First-principles data

Al0.25Ga0.75N grown pseudomorphically on GaN(0001), N atom (bonded to 1 H at 1.01 Å and 3 Ga at 1.95 Å; bonded to the added H; 3.7 Å into the Al0.25Ga0.75N from the interface at the Ga face (0001) of GaN) at interstitial H (charge +1; 2.7 Å into the Al0.25Ga0.75N from the interface at the Ga face (0001) of GaN) in a stack by HSE06 ΔSCF (remark: atoms' shifts narrowly missed their lab check; one small model of the interface; the alloy is an ordered stand-in) -> change in the same atom's N 1s binding energy on introducing the defect 1.26 eV